- Mg6PtAg2 in P-3m1, (10-10) surface, 4.1 Å film: HSE06 hybrid DFT (remark: doubtful: it includes the strain energy of another functional's geometry) γ_surf 0.9 J m-2